First-principles data

Formula & Space group & Case & Functional & Bond length N-Cu (at the defect) [Å] & Net spin moment [μB] \\
\hline
wurtzite ZnO & P6_3mc & nitrogen atom occupying an oxygen lattice site next to a copper atom occupying a zinc lattice site, C3v-symmetric defect, net charge -1 & DFT (r2SCAN) & 1.881 & 1 \\